Simulation summary

Q: What does rev-vdW-DF2 give for the band of the antisymmetric deformation of CH3 bonded to O (2 modes per cell) at the reacting site after the step MeOH → OMe* + H* (MeOH dissociates at a bond to H) on Ru(0001), with a quarter layer of O in hcp hollows (2×2) (1.0 nm² cell) (remark: not checked against measurements; the product may have lower forms)?
A: The infrared intensity (per cell, field normal to the surface) is 0.0 km/mol.

Q: What does r2SCAN-D4//ωB97X-D3(BJ) give for the gas-phase ligand exchange SiHCl(CH3)2 + BH3 → SiH2ClCH3 + BH2CH3 (remark: not checked against measurements)?
A: The activation enthalpy at 298 K (from separated reactants, singlet path) is 34.2 kJ/mol.

Task: estimate the harmonic transition-state theory on rev-vdW-DF2 result for the reaction SiH2Cl2* → SiH2Cl* + Cl* on Ni-terminated δ-Ni2Si(100) (axes b < a < c) precovered with 5.7 Cl per nm² (1.05 nm² surface supercell) (remark: this method missed its lab check on clean surfaces' barriers; the layer rearranges into a higher form than its reference, and a lower one may exist; the barrier may be too high, as the path starts above the reactants' lowest state).
Answer: log10 of the forward rate constant in s⁻¹ (200 °C) 4.7, log10 of the forward rate constant in s⁻¹ (300 °C) 6.1 and log10 of the forward rate constant in s⁻¹ (400 °C) 7.1

Task: estimate the rev-vdW-DF2 result for atomic Si on the FM Ni(111) surface (2.1 Si/nm², most stable site) (remark: this method missed its lab check on pure metals).
Answer: adsorption energy (Si taken from solid Si, negative if exothermic) -0.61 eV

Q: What does r2SCAN meta-GGA give for Y diffusing by the vacancy mechanism in AlOs [#221] (substitutional on the Os site, paired with V_Os)?
A: The Bader charge of Y (in the lowest state) is 1.37 e, the magnetic moment of Y (in the lowest state) is 0 μB, the relaxation volume (in the lowest state) is 13.0 Å³, the shortest Y-Al distance (in the lowest state) is 2.80 Å and the shortest Y-Os distance (in the lowest state) is 2.94 Å.

Q: What does HSE06-D3(BJ)//r2SCAN+rVV10 give for the etch reaction ZnF2(s) + en(g) → ZnF2(en)(g) (en = ethylenediamine) of ZnF₂ (bulk) [P42/mnm] (remark: only r2SCAN+rVV10 has a lab check's verdict)?
A: The overall reaction energy per atom removed is 0.98 eV.

Q: What does PBEsol on r2SCAN geometries give for a Zn dopant on a Ti site in Ti₂CN [#141] (chemically ordered alloy) (remark: not checked against measurements)?
A: The solution energy (against bulk Zn and bulk Ti) is 4.92 eV.

Q: What does rev-vdW-DF2//r2SCAN+rVV10 give for the ligand transfer O* + BBr3 → O-BBr2* + Br*, which hands Br to a top Hf atom (originally bonded to 6 O) on bare monoclinic HfO2(-111) (1.31 nm² cell) (remark: not checked against measurements; a higher saddle may lie on the way; the saddle covers only part of the step)?
A: The reverse barrier is 0.26 eV.

Q: What does r2SCAN-D4/SMD//B3LYP-D4 with 12 explicit outer waters give for the aqueous reduction reaction [TeO₂F₂(OH)₂]²⁻ + 2 H⁺ + 2 e⁻ ⟶ [TeO₂F₂]²⁻ + 2 H₂O (remark: the method's mean absolute error on like measurements is 0.30 V)?
A: The standard reduction potential vs SHE is 0.97 V.

Task: estimate the r2SCAN on HSE06 geometries result for the complex formed by a substitutional Sn dopant and a single vacancy in diamond (C) (charge +1, spin 1/2, about C2h symmetry, nucleus: Sn with 6 C at 2.09 to 2.10 Å, part of the defect, 2.09 Å from the atom with the most spin).
Answer: net spin on the atom (in its Voronoi cell) 0.000 electrons

Task: estimate the rev-vdW-DF2//r2SCAN+rVV10 result for the reaction Ta-O-H* + InMe3 → Ta-O-InMe2* + CH4 (next cycle's ligand exchange; following O-H* + TaCl5 → O-TaCl4* + HCl and then O-TaCl4* + H2O → O-TaCl3(OH)* + HCl and then O-TaCl3(OH)* + H2O → O-TaCl2(OH)2* + HCl and then O-TaCl2(OH)2* + H2O → O-TaCl(OH)3* + HCl and then O-TaCl(OH)3* + H2O → O-Ta(OH)4* + HCl; the grafted Ta is bonded to one O and one OH of the surface) on α-cristobalite SiO2(101) with 4.9 single silanols per nm² (1.63 nm² cell) (remark: not checked against measurements).
Answer: adsorption energy before reaction (negative if bound) -0.88 eV, reaction energy (from the separated reactants to the separated products) -1.97 eV, reaction energy (from the separated reactants to the adsorbed products, before desorption) -2.06 eV and desorption energy of the gaseous product 0.09 eV

Q: What does r2SCAN meta-GGA give for the complex formed by a Mg dopant on an Al site and interstitial Cu in alpha-Al₂O₃ (global-minimum configuration found for each charge state) (remark: not checked against measurements)?
A: The transition level above valence band (+1/0) is 2.59 eV, the pressure coefficient of the transition level's height above the valence band (+1/0) is -1 meV/GPa and the pressure coefficient of the transition level's depth below the conduction band (+1/0) is 51 meV/GPa.

Task: estimate the HSE06 hybrid DFT result for a regular Si-Si bond with added F near the interface of SiO₂ on relaxed Si₀.₅Ge₀.₅(001) (0.7 Å deep in Si₀.₅Ge₀.₅, measured from interface 2) (remark: one site in one model).
Answer: net spin moment (charge state 0) 1 μB, length of the F atom's shortest bond, to Si (charge state 0) 1.623 Å, intrinsic atomic orbital (IAO) charge of the F atom (charge state 0) -0.55 e and largest Hirshfeld spin of one atom, on Si (charge state 0) 0.49 μB

Q: What does G0W0@ωB97X-D3(BJ)//ωB97X-D3(BJ) give for gaseous SnCl4(thf) (name: tetrachloro(tetrahydrofuran)tin) (remark: not checked against measurements)?
A: The binding energy of occupied level 20 (counted from the highest, with levels of like energy grouped) is 24.7 eV, the binding energy of occupied level 21 (counted from the highest, with levels of like energy grouped) is 24.9 eV, the binding energy of occupied level 22 (counted from the highest, with levels of like energy grouped) is 25.6 eV, the binding energy of occupied level 23 (counted from the highest, with levels of like energy grouped) is 25.9 eV and the binding energy of occupied level 24 (counted from the highest, with levels of like energy grouped) is 33.0 eV.

Q: What does RPBE on r2SCAN geometries give for Ga diffusing by the vacancy mechanism in TaN [#189] (at a Ta lattice site with a paired Ta vacancy, rich limits bounded by the pure elements or by spontaneously forming vacancies, no competing compounds included) (remark: the same calculation in r2SCAN missed its lab check; may not be converged with the cell's size; diffusion in real samples may be far faster)?
A: The activation energy of diffusion with equilibrium vacancies (Ta-rich) is 6.47 eV and the activation energy of diffusion with equilibrium vacancies (N-rich) is 4.50 eV.

Task: estimate the harmonic transition-state theory on RPBE//rev-vdW-DF2 result for the reaction Ni(acac)2* → Ni(acac)* + acac* on Al/Ni-terminated NiAl(110) precovered with 4.9 C2H5 per nm² (1.64 nm² cell, acac: acetylacetonate) (remark: the layer rearranges into a higher form than its reference, and a lower one may exist; getting through the layer probably has a higher barrier; DFT didn't follow the whole path; may be too fast, as any rise to the separated fragments isn't counted; the reactant is unbound in this method, so this means little).
Answer: log10 of the forward rate constant in s⁻¹ (200 °C) -14.7, log10 of the forward rate constant in s⁻¹ (300 °C) -10.1 and log10 of the forward rate constant in s⁻¹ (400 °C) -6.8

Task: estimate the r2SCAN meta-GGA result for the defect pair formed by two off-centre N-on-Ni substitutionals in NiSi [#62] (MnP type structure, 96-site supercell, 2.60 Å apart, on lattice sites 2.65 Å apart, sharing no host neighbours, one N beside 3 Si, one N beside 3 Si and 1 Ni) (remark: not checked against measurements; may include binding to the vacancy beside N; the interaction reaches far, so further shells and periodic images may matter).
Answer: binding energy (positive if they attract) 1.636 eV

Q: What does rev-vdW-DF2 give for the SnSSe-on-PtSe₂ bilayer, with the SnSSe layer ordered S-Sn-Se upward, going from AbC AcB to AbC BaC stacking by sliding (stacking listed bottom to top, anions in uppercase, layers strained to a common in-plane lattice constant) (remark: not checked against measurements)?
A: The lattice constant is 3.734 Å.

Task: estimate the LAK on r2SCAN geometries result for a Ga atom (bonded to 6 O at 1.93 to 2.25 Å) in amorphous oxide of Ga and Zn in the atomic ratio 5:1 (quenched structure 6, no defects) (remark: such values missed their lab check; a learned potential made the glass).
Answer: quadrupole coupling C_Q of ⁷¹Ga 13.6 MHz

Q: What does transition-state theory on RPBE//r2SCAN+rVV10 give for the reaction GeCl3* → GeCl2* + Cl* (decomposition of an adsorbed fragment; the group's Cl moves to a surface Si atom that is two bonds from its site, and its Ge atom bonds to a surface Si atom that is two bonds from its site) at the two atoms of one dimer (Si-GeCl3 and Si-Cl) on otherwise unpassivated Si(001)-(2×1) (surface cell area 2.36 nm²) (remark: r2SCAN+rVV10 missed its lab check on barriers; may be too high, as neighbouring dimers tilt alike at a saddle; the path was followed in a higher electronic state; the surface rearranged as it relaxed)?
A: The log10 of the rate constant of crossing the barrier in s⁻¹ (from the start of the path, 400 °C) is 11.5, the log10 of the rate constant of crossing the barrier in s⁻¹ (from the start of the path, 600 °C) is 11.8, the log10 of the rate constant of crossing the barrier in s⁻¹ (from the start of the path, 800 °C) is 12.1 and the log10 of the rate constant of crossing the barrier in s⁻¹ (from the start of the path, 1000 °C) is 12.2.

Task: estimate the PBEsol (partly with r2SCAN force constants) + T-matrix and Boltzmann transport result for a Pb dopant on a Ga site in GaInZnO₄ [#160] (ordered approximant, net defect charge +1 e, 1×10²⁶ defects/m³, e-ph scattering omitted) (remark: the same calculation in r2SCAN missed its lab check on dopants that give free carriers; the defect's scattering is probably a little low; the real, disordered material conducts heat much less well).
Answer: mean phonon-defect scattering rate from the force-constant change alone (0.5 THz) 0.0080 ns⁻¹, mean phonon-defect scattering rate from the force-constant change alone (1 THz) 0.12 ns⁻¹, mean phonon-defect scattering rate from the force-constant change alone (1.5 THz) 0.70 ns⁻¹, mean phonon-defect scattering rate from the force-constant change alone (2 THz) 5.6 ns⁻¹, mean phonon-defect scattering rate from the force-constant change alone (3 THz) 27 ns⁻¹ and mean phonon-defect scattering rate from the force-constant change alone (4 THz) 43 ns⁻¹

Task: estimate the HSE06 on r2SCAN+rVV10 geometries result for 2H-WSe₂ (P63/mmc) with 6.25% of the Se atoms replaced by Cl (2.0×10²¹ cm⁻³) (layered bulk, neutral dopants in a periodic supercell, undoped r2SCAN+rVV10 lattice parameters, without SOC) (remark: not checked against measurements).
Answer: shift on doping of the lowest level into which the conduction band edge splits -0.499 eV, spectral weight of the lowest level into which the conduction band edge splits 20 %, shift on doping of the second-lowest level into which the conduction band edge splits -0.205 eV, spectral weight of the second-lowest level into which the conduction band edge splits 44 %, shift on doping of the third-lowest level into which the conduction band edge splits -0.106 eV and spectral weight of the third-lowest level into which the conduction band edge splits 17 %

Task: estimate the HSE06 hybrid DFT result for Pd on Ge's site in rutile GeO2 [P42/mnm] (charge -1, spin 1/2, about C2h symmetry, nucleus: O with 2 Ge at 1.80 Å and 1 Pd at 2.08 Å, 2.08 Å from the atom with the most spin, mean of 2 alike).
Answer: principal ¹⁷O hyperfine value (smallest in size) -124 MHz, principal ¹⁷O hyperfine value (middle in size) -124 MHz, principal ¹⁷O hyperfine value (largest in size) -173 MHz and core-polarization part of the isotropic ¹⁷O hyperfine coupling 11.6 MHz

Q: What does r2SCAN+rVV10//rev-vdW-DF2 give for the reaction Rh(acac)(cod)* → Rh(cod)* + acac* on Rh(111) precovered with 11.4 Al per nm² (1.57 nm² cell, acac: acetylacetonate, cod: 1,5-cyclooctadiene) (remark: the same calculation in rev-vdW-DF2 missed its lab check on clean surfaces' barriers; the layer has a lower arrangement that the search missed; the search may have missed a lower arrangement of the layer; the slab's lower magnetic state isn't used)?
A: The energy of the transition state relative to the gas-phase reactant is -4.41 eV.

Task: estimate the optB88-vdW//rev-vdW-DF2 result for Si₃H₈* ⟶ SiH₃SiH₂SiH₂* + H* on a 5.1 nm⁻² F-precovered, Si-terminated PtSi(011) surface (b < a < c) (1.58 nm² surface supercell) (remark: not checked against measurements; it may split as it lands).
Answer: reaction energy (each species adsorbed separately) 0.13 eV

Q: What does r2SCAN meta-GGA give for a Re dopant on a Hf site in hafnon (HfSiO₄)?
A: The Bader charge of the Re atom (defect charge -3) is 0.76 e.

Task: estimate the HSE06 hybrid DFT result for an Y dopant on a Si site in 4H-SiC [#186] (at the k site of Si, total magnetic moment 0 μ_B for q = +1 and 1 μ_B for q = 0) (remark: the spin is unsure; may be a broken-symmetry spin state; such values missed their lab check).
Answer: relaxation energy (charge +1, from the geometry of charge 0) 0.39 eV, Huang Rhys factor (charge +1, from the geometry of charge 0) 9.7, effective phonon energy (charge +1, along the +1/0 configuration coordinate) 34 meV, relaxation energy (charge 0, from the geometry of charge +1) 0.38 eV, Huang Rhys factor (charge 0, from the geometry of charge +1) 9.2 and effective phonon energy (charge 0, along the +1/0 configuration coordinate) 34 meV

Task: estimate the transition-state theory on RPBE with r2SCAN+rVV10's prefactor result for a single adsorbed titanium atom on (110)-oriented copper strained 1.5% in biaxial tension (remark: not checked against measurements; the adatom is metastable, as it's lower once it enters or rearranges the surface; only a scale, as the barrier is under 3 kT).
Answer: rate per path of hopping in the easiest direction (400 °C) 1.3e+11 s⁻¹

Q: What does RPBE//r2SCAN+rVV10 give for the reaction Si2H6(g) → SiH3* + SiH3* (dissociative adsorption; SiH3 goes to the Ga atom and SiH3 to the N atom) at two bonded surface atoms (bare Ga and bare N) on bare GaN(10-10) (surface cell area 1.32 nm²) (remark: not checked against measurements)?
A: The reaction energy (from the separated reactants to the product) is -1.67 eV.

Task: estimate the r2SCAN meta-GGA result for an In atom (bonded to 6 O; 2.90 Å from the defect) at an O vacancy with one H 2.4 Å away (charge -1; as H on metal; the missing O was bonded to 1 In and 2 Ga; the metals nearest to the vacant site are Ga at 1.3 Å, In at 1.9 Å, Ga at 2.2 Å, Ga at 3.6 Å and In at 3.6 Å) in amorphous oxide of In and Ga in the atomic ratio 1:1 (remark: not checked against measurements; a learned potential made the glass; metals trap two of the electrons, and in HSE06 such forms are almost never as stable as charge +1; without the cell's charged background, about 0.2 eV higher per unit of positive charge; with the core hole its sign may differ).
Answer: initial-state In 1s binding-energy shift (relative to its element's mean in the defect-free film) -0.12 eV and initial-state In 1s binding-energy shift (relative to the same atom without the defect) -0.10 eV

Task: estimate the DD-RSH-CAM result for interstitial Cu in 3R-MoS2 [R3m] (remark: a lower state may be missing; a less sure level; may be too deep; less sure for a partly filled d or f shell; this method missed its lab check).
Answer: transition level below conduction band (+1/0) 0.09 eV

Task: estimate the r2SCAN+rVV10 on rescaled r2SCAN geometries result for O trapped at a vacancy of Ti in Ti3SiC2 [P63/mmc] (the lowest of the inequivalent Ti sites, O next to 3 Ti, one Si atom moved from its own site to a site of Ti) (remark: not checked against measurements; the lowest interstitial has a host atom off its site, which may take a high barrier to reach; the lone vacancy reconstructs, with one Si atom moved from its own site to a site of Ti).
Answer: binding energy of interstitial O to the vacancy (positive if they attract, without zero-point energy) 1.44 eV and binding energy of interstitial O to the vacancy (positive if they attract, with zero-point energy from r2SCAN) 1.44 eV